Calculated properties

| formula | space group | system | theory | result |
|---|---|---|---|---|
| Li3SbNi2O6 | No. 12 | (010) surface plane, 4.5 Å film | DFT (r2SCAN) | total magnetic moment per atom 0.3 μB per atom |
| ScAg2GaS4 | No. 82 | mercury on the gallium site, 1 in 5 | MACE-MPA-0 (machine-learned potential) | substitution energy E_sub 2.0 eV |